HSE06 gives the Mg(i) defect in trigonal Te (P3_121, no. 152) a shortest Mg–Te bond length, q = +2 of 2.83 angstrom and a shortest Mg–Te bond length, q = 0 of 2.74 angstrom.
r²SCAN+rVV10 predicts that the Mg(i) defect in α-GeTe (R3m, no. 160) has a shortest Mg–Te bond length, q = +2 of 2.78 angstrom and a shortest Mg–Te bond length, q = 0 of 2.71 angstrom.
DD-RSH-CAM predicts that the Mg(Zn) defect in cubic ZnTe has a shortest Mg–Te bond length, q = 0 of 2.70 angstrom and a magnitude of the Mg displacement from its lattice site for defect charge 0 of 0.02 angstrom.